Formula	Symmetry	Theory	G [GPa]	Young's modulus of elasticity [GPa]
Ba6CeO8	Fm-3m, no. 225	r2SCAN+rVV10	38	99
ZrRuSb	F-43m	r2SCAN+rVV10	51	137
Ni2PdSe2	I4/mmm, no. 139	DFT (r2SCAN)	41	110
L21 ScPd2Al	-	DFT (r2SCAN)	44	119